HISS + transition-state theory with r2SCAN prefactors gives interstitial hydrogen in low-density amorphous InGaZnO₄ (5.53 g/cm³) (simulation cell of 168 atoms, sample ID 5) (remark: a learned potential made the glass; the activation energy is too high, to judge by measurements) a log10 of the diffusivity's Arrhenius prefactor in cm²/s (charge +1, 100 to 400 °C) of -1.5. HSE06 (relaxed in HSE06) + transition-state theory with r2SCAN prefactors gives oxygen vacancy (V_O) in amorphous indium gallium zinc oxide with In:Ga:Zn = 2:3:1 (simulation cell of 174 atoms, sample ID 2) (remark: a learned potential made the glass; not checked against measurements; corrected for the glass's own relaxation) a log10 of the diffusivity's Arrhenius prefactor in cm²/s (charge +2, 100 to 400 °C) of -1.0.